{"compound": "loss of one H atom from adsorbed HCOOH to the Mo(321) surface, leaving HCOO* and H*, at a bromine precoverage of 6.3 atoms per nm²", "system": "supercell area of 1.11 nm²", "method": "optB88-vdW//rev-vdW-DF2", "remark": "the same calculation in rev-vdW-DF2 missed its lab check on clean surfaces' barriers", "Ea from the adsorbed reactant [eV]": 0.28, "Ea of the reverse step, with the products adsorbed apart as the reference [eV]": 1.42, "difference in gas-referenced transition-state energy between the covered and clean surfaces (covered − clean) [eV]": 0.49}
{"compound": "dissociation of BH2OC(CF3)(CHC(CF3)(O))* into hfac* and BH2* on the Cu(111) surface", "system": "hfac: hexafluoroacetylacetonate", "method": "RPBE//rev-vdW-DF2", "remark": "a lower, chelated state may have been missed; the reactant is unbound in this method, so this means little", "Ea from the adsorbed reactant [eV]": 0.82}
{"compound": "dissociation of adsorbed W(CH3)6 into adsorbed W(CH3)5 and CH3 on the Si-terminated (112) surface of tetragonal WSi2 carrying 3.2 N(CH3)2 per nm²", "system": "supercell area of 1.24 nm²", "method": "rev-vdW-DF2", "remark": "this method missed its lab check on clean surfaces' barriers", "Ea from the adsorbed reactant [eV]": 0.39, "ETS relative to the gas-phase reactant [eV]": -0.21, "difference in gas-referenced transition-state energy between the covered and clean surfaces (covered − clean) [eV]": 0.27}
{"compound": "reaction Ru(C6H6)(chd)* → Ru(cyclo[CCHCHCHCHCH])(chd)* + H* on Al-terminated RuAl(100) precovered with 4.3 C2H5 per nm²", "system": "1.61 nm² cell, chd: 1,3-cyclohexadiene", "method": "RPBE//rev-vdW-DF2", "remark": "the barrier may be too high, as the path starts above the reactants' lowest state; the barrier may be too low, as DFT didn't follow the whole path; the reactant is unbound in this method, so this means little", "Ea from the adsorbed reactant [eV]": 2.83}
{"compound": "surface step SiIN(C(CH3)(NCH3))(CH3)* → SiN(C(CH3)(NCH3))(CH3)* + I* on the Sc/Si-terminated ScSi(010) surface (axes c < a < b)", "method": "r2SCAN+rVV10//rev-vdW-DF2", "remark": "the same calculation in rev-vdW-DF2 missed its lab check", "Ea from the adsorbed reactant [eV]": 0.03}
{"compound": "the reaction Al(CH3)2Cl* → Al(CH3)Cl* + CH3* on Al/Sc-terminated Al3Sc(111) precovered with 4.3 N(CH3)2 per nm²", "system": "1.16 nm² cell", "method": "r2SCAN+rVV10//rev-vdW-DF2", "remark": "the same calculation in rev-vdW-DF2 missed its lab check on clean surfaces' barriers; the surface itself rearranges; the layer rearranges into a higher form than its reference, and a lower one may exist; an adsorbed state may be short-lived; the saddle has no imaginary mode on a rigid slab", "Ea from the adsorbed reactant [eV]": 2.10}
{"compound": "scission of surface-bound Ir(CH2CHCH2)3 into surface-bound Ir(CH2CHCH2)2 and CH2CHCH2 on Ir(111) predosed with O to 7.4 atoms/nm²", "system": "supercell area of 1.61 nm²", "method": "rev-vdW-DF2", "remark": "this method missed its lab check on clean surfaces' barriers", "Ea from the adsorbed reactant [eV]": 0.30}
{"compound": "SiF4(ads) → SiF3(ads) + F(ads) on CoSi2(110) with mixed Co/Si termination", "method": "r2SCAN+rVV10//rev-vdW-DF2", "remark": "the same calculation in rev-vdW-DF2 missed its lab check", "Ea from the adsorbed reactant [eV]": 0.86, "ETS relative to the gas-phase reactant [eV]": 0.55}
{"compound": "loss of one F atom from adsorbed RhF6 to the Rh(111) surface, leaving RhF5* and F*, at a hydrogen precoverage of 9.9 atoms per nm²", "system": "supercell area of 1.01 nm²", "method": "rev-vdW-DF2", "remark": "this method missed its lab check on clean surfaces' barriers", "Ea from the adsorbed reactant [eV]": 0.68}
{"compound": "*CH3CCH → *CH2CCH + *H on NiAl(100) (Al-terminated)", "method": "r2SCAN+rVV10//rev-vdW-DF2", "remark": "the same calculation in rev-vdW-DF2 missed its lab check", "Ea from the adsorbed reactant [eV]": 1.07, "ETS relative to the gas-phase reactant [eV]": -1.88}
{"compound": "*C2H2 → *CHC + *H on Ni2Al3(10-11) (Al-terminated)", "method": "rev-vdW-DF2", "remark": "this method missed its lab check", "Ea from the adsorbed reactant [eV]": 1.60, "ETS relative to the gas-phase reactant [eV]": -1.31}
{"compound": "splitting of Mo(C6H6)2* into Mo(C6H6)* and C6H6* on the Mo5Si3(110) surface with silicon as the outermost layer", "method": "rev-vdW-DF2", "remark": "this method missed its lab check; the path may rise further; only an estimate, as no saddle converged", "Ea from the adsorbed reactant [eV]": 2.26, "ETS relative to the gas-phase reactant [eV]": 1.19}
{"compound": "Hf(NH)Cl2(ads) → HfNCl2(ads) + H(ads) on HfN(100) with mixed Hf/N termination", "method": "rev-vdW-DF2", "remark": "this method missed its lab check; the barrier may be too low, as DFT didn't follow the whole path", "Ea from the adsorbed reactant [eV]": 0.98}
{"compound": "the reaction MoOBr* → MoO* + Br* on Mo/Si-terminated tetragonal MoSi2(110)", "method": "r2SCAN+rVV10//rev-vdW-DF2", "remark": "the same calculation in rev-vdW-DF2 missed its lab check", "Ea from the adsorbed reactant [eV]": 1.89}
{"compound": "SiBrI* → SiI* + Br* on Si-terminated ZrSi2(021) (c < a < b)", "method": "RPBE//rev-vdW-DF2", "Ea from the adsorbed reactant [eV]": 0.31}
{"compound": "CH3NH* → CH3N* + H* over the clean Al-terminated D023-ZrAl3(110) surface", "method": "RPBE//rev-vdW-DF2", "Ea from the adsorbed reactant [eV]": 1.55}